DFT results

* alpha-Si3N4, -0.5% axial strain in the [11-20] direction: DFT (PBEsol) conduction-band effective mass 0.69 mₑ; vs measured: Si3N4 (amorphous): electron mass 0.5 m_e (film, approximate value)
* ScInO3 (#140): DFT (PBEsol) conduction-band effective mass 1.59 mₑ
* Zn2Cd4SeTe5 (Pmm2), +0.8% biaxial strain in the (010) plane: r2SCAN meta-GGA conduction-band effective mass 0.10 mₑ
* Ga2AlN3 (#119): rSCAN conduction-band effective mass 0.23 mₑ